When a nearest-neighbor Se_Si–Ni_i pair in diamond cubic silicon (space group Fd-3m) (in its lowest form at each charge) is calculated with HSE06, the hydrostatic strain-induced shift in formation energy for charge state q = 0 at ΔV/V = -1.5% is 63 meV, the hydrostatic strain-induced shift in formation energy for charge state q = 0 at ΔV/V = +1.5% is -65 meV, the ΔEf at +2% biaxial strain in the (001) plane, lowest-energy defect orientation, q = 0 is -216 meV, the ΔE_form (-1% strain, uniaxial stress ∥ [110], q = 0, most stable orientation) is -10 meV and the ΔE_form (+1% strain, uniaxial stress ∥ [110], q = 0, most stable orientation) is -64 meV.
We ran HSE06 on vanadium on the silicon site complexed with interstitial fluorine in 4H-silicon carbide (in its lowest form at each charge) (remark: not checked against measurements) and found that its formation energy relative to the unstrained crystal at -1.5% hydrostatic volume strain, charge -2, Fermi energy at the valence band edge is 321 meV, its formation energy relative to the unstrained crystal at +1.5% hydrostatic volume strain, charge -2, Fermi energy at the valence band edge is -314 meV, its strain-induced shift in formation energy under -2% in-plane biaxial strain on (001), q = -2, EF = E_VBM is 590 meV, its strain-induced shift in formation energy under +2% in-plane biaxial strain on (001), q = -2, EF = E_VBM is -944 meV, its ΔE_form (-1% strain, uniaxial stress ∥ [100], q = -2, EF at VBM, most stable orientation) is 0 meV and its ΔE_form (+1% strain, uniaxial stress ∥ [100], q = -2, EF at VBM, most stable orientation) is -231 meV.